{"compound": "(11-20)-oriented ZnBeS2 surface", "space_group": "#8", "system": "film thickness 3.6 Å", "method": "HSE", "calculated VBM–CBM gap [eV]": 4.89}
{"compound": "(010)-oriented Al2Si2O7 surface", "space_group": "#12", "system": "film thickness 8.1 Å", "method": "r²SCAN", "γ_surf [J m-2]": 1.32}
{"compound": "In2Zn5Te8", "space_group": "#119", "method": "GGA-PBEsol", "me* [m_e]": 0.11}
{"compound": "Sn2V", "system": "(0001)-oriented film, thickness ≈ 7 Å, Pb substituted for the outermost Sn", "method": "HSE12s", "largest local spin magnetic moment μ_spin [Bohr magnetons]": 3.142}